DFT results

## perovskite SrTiO3 with 1 N for O and 1 F for O in 4 formula units, lowest arrangement found, stress-free, space group Pm, pseudocubic axes a ≤ b ≤ c
PBEsol on r²SCAN+rVV10 geometries results
remark: not checked against measurements; functionals give different space groups
average Born effective charge of F along the a axis: -1.30 e
average Born dynamical charge of F along b: -1.43 e
mean Z*cc(F): -2.48 e

## perovskite SrTiO3 with 1 In for Ti and 1 F for O in 4 formula units, lowest arrangement found, stress-free, space group P1, pseudocubic axes a ≤ b ≤ c
PBEsol on r²SCAN+rVV10 geometries results
remark: not checked against measurements
average Born effective charge of F along the a axis: -1.21 e
average Born dynamical charge of F along b: -2.17 e
mean Z*cc(F): -1.46 e